a dielectric-dependent hybrid+SOC gives β-Ga2O3/β-AlGaO3 on β-Al0.25Ga1.75O3(010) (remark: this method failed a lab check: barrier for holes) a valence-band offset (β-Ga₂O₃ minus β-AlGaO₃) of 0.008 eV.

HSE06+SOC gives Al0.5625Ga0.4375Sb/InP0.6875Sb0.3125 on GaSb(110) a valence-band offset (Al₀.₅₆₂₅Ga₀.₄₃₇₅Sb minus InP₀.₆₈₇₅Sb₀.₃₁₂₅) of 0.277 eV and a calculated bandgap of Al₀.₅₆₂₅Ga₀.₄₃₇₅Sb of 1.196 eV.

a dielectric-dependent hybrid+SOC gives a LaₓBi₁₋ₓInO₃ (x = 0.5)/PbZrO₃ heterostructure, pseudomorphic on La₀.₅Bi₀.₅InO₃(001) a valence-band offset (La₀.₅Bi₀.₅InO₃ minus PbZrO₃) of -0.188 eV, a calculated bandgap of La₀.₅Bi₀.₅InO₃ of 3.988 eV and a calculated bandgap of PbZrO₃ of 3.627 eV.

HSE06+SOC predicts that GaAs/Ge0.875Sn0.125 on GaAs(110) has a valence-band offset (GaAs minus Ge₀.₈₇₅Sn₀.₁₂₅) of -0.851 eV, a calculated bandgap of GaAs of 1.304 eV and a calculated bandgap of Ge₀.₈₇₅Sn₀.₁₂₅ of 0.268 eV.

a dielectric-dependent hybrid+SOC gives a SrSnO₃/LaScO₃ heterostructure, pseudomorphic on LaScO₃(001) a valence-band offset (SrSnO₃ minus LaScO₃) of -0.590 eV, a calculated bandgap of SrSnO₃ of 4.255 eV and a calculated bandgap of LaScO₃ of 6.168 eV.

a dielectric-dependent hybrid+SOC gives a CaZrO₃/LaScₓLu₁₋ₓO₃ (x = 0.5) heterostructure, pseudomorphic on CaZrO₃(001) a valence-band offset (CaZrO₃ minus LaSc₀.₅Lu₀.₅O₃) of -0.923 eV, a calculated bandgap of CaZrO₃ of 6.155 eV and a calculated bandgap of LaSc₀.₅Lu₀.₅O₃ of 6.335 eV.

HSE06+SOC predicts that an AlₓGa₁₋ₓAs (x = 0.8125)/Ge heterostructure, pseudomorphic on Ge(110) has a valence-band offset (Al₀.₈₁₂₅Ga₀.₁₈₇₅As minus Ge) of -1.131 eV, a calculated bandgap of Al₀.₈₁₂₅Ga₀.₁₈₇₅As of 1.959 eV and a calculated bandgap of Ge of 0.716 eV.

a dielectric-dependent hybrid+SOC predicts that β-Ga2O3/β-Al1.25In0.5Ga0.25O3 on β-Ga2O3(−201) (remark: this method failed a lab check: barrier for holes) has a valence-band offset (β-Ga₂O₃ minus β-Al₁.₂₅In₀.₅Ga₀.₂₅O₃) of -0.088 eV.

HSE06+SOC predicts that a GaN/AlₓGa₁₋ₓN (x = 0.3125) heterostructure, pseudomorphic on GaN(0001) (remark: this method failed a lab check: barrier for holes) has a valence-band offset (GaN minus Al₀.₃₁₂₅Ga₀.₆₈₇₅N) of 0.241 eV.

a dielectric-dependent hybrid+SOC predicts that Ba0.5Pb0.5HfO3/Ba0.5Pb0.5SnO3 on Ba0.5Pb0.5SnO3(001) has a valence-band offset (Ba₀.₅Pb₀.₅HfO₃ minus Ba₀.₅Pb₀.₅SnO₃) of 0.565 eV, a calculated bandgap of Ba₀.₅Pb₀.₅HfO₃ of 4.380 eV and a calculated bandgap of Ba₀.₅Pb₀.₅SnO₃ of 3.025 eV.

HSE06+SOC predicts that a Ge/In₀.₁₈₇₅Ga₀.₈₁₂₅As₀.₀₆₂₅P₀.₉₃₇₅ heterostructure, pseudomorphic on Ge(110) has a valence-band offset (Ge minus In₀.₁₈₇₅Ga₀.₈₁₂₅As₀.₀₆₂₅P₀.₉₃₇₅) of 0.906 eV, a calculated bandgap of Ge of 0.716 eV and a calculated bandgap of In₀.₁₈₇₅Ga₀.₈₁₂₅As₀.₀₆₂₅P₀.₉₃₇₅ of 1.848 eV.

a dielectric-dependent hybrid+SOC gives Sr0.5Pb0.5HfO3/SrZrO3 on SrZrO3(001) a valence-band offset (Sr₀.₅Pb₀.₅HfO₃ minus SrZrO₃) of 1.197 eV, a calculated bandgap of Sr₀.₅Pb₀.₅HfO₃ of 4.297 eV and a calculated bandgap of SrZrO₃ of 5.925 eV.

HSE06+SOC predicts that a CdₓMg₁₋ₓS (x = 0.6875)/Ge₁₋ₓSnₓ (x = 0.09375) heterostructure, pseudomorphic on Ge₀.₉₀₆₂₅Sn₀.₀₉₃₇₅(110) has a valence-band offset (Cd₀.₆₈₇₅Mg₀.₃₁₂₅S minus Ge₀.₉₀₆₂₅Sn₀.₀₉₃₇₅) of -2.324 eV, a calculated bandgap of Cd₀.₆₈₇₅Mg₀.₃₁₂₅S of 2.701 eV and a calculated bandgap of Ge₀.₉₀₆₂₅Sn₀.₀₉₃₇₅ of 0.363 eV.

HSE06+SOC predicts that In0.0625Al0.9375As0.25Sb0.75/ZnS0.125Te0.875 on ZnS0.125Te0.875(110) has a valence-band offset (In₀.₀₆₂₅Al₀.₉₃₇₅As₀.₂₅Sb₀.₇₅ minus ZnS₀.₁₂₅Te₀.₈₇₅) of 0.445 eV, a calculated bandgap of In₀.₀₆₂₅Al₀.₉₃₇₅As₀.₂₅Sb₀.₇₅ of 1.342 eV and a calculated bandgap of ZnS₀.₁₂₅Te₀.₈₇₅ of 1.927 eV.

a dielectric-dependent hybrid+SOC gives a BaₓSr₁₋ₓZrO₃ (x = 0.5)/BaₓPb₁₋ₓTiO₃ (x = 0.5) heterostructure, pseudomorphic on Ba₀.₅Ca₀.₅HfO₃(001) a valence-band offset (Ba₀.₅Sr₀.₅ZrO₃ minus Ba₀.₅Pb₀.₅TiO₃) of -1.143 eV, a calculated bandgap of Ba₀.₅Sr₀.₅ZrO₃ of 5.555 eV and a calculated bandgap of Ba₀.₅Pb₀.₅TiO₃ of 2.660 eV.

HSE06+SOC gives an InₓAl₁₋ₓN (x = 0.0625)/GaN heterostructure, pseudomorphic on GaN(0001) (remark: this method failed a lab check: barrier for holes) a valence-band offset (In₀.₀₆₂₅Al₀.₉₃₇₅N minus GaN) of -0.521 eV.